Crystal & Case & Method & Remark & Adsorption energy before reaction (negative if bound) [eV] & Product energy with respect to the separated reactants [eV] \\
\hline
silicon (100)-(2×1) with a single hydrogen on each dimer atom & etch step (*Si)2(*SiH)SiCl + Cl2(g) → (*Si)2SiCl2 + *SiHCl (Cl2 breaking the Si-Si dimer bond), 1.18 nm² cell & HSE06-D3(BJ)//r²SCAN+rVV10 & not checked against measurements & -0.30 & -3.41 \\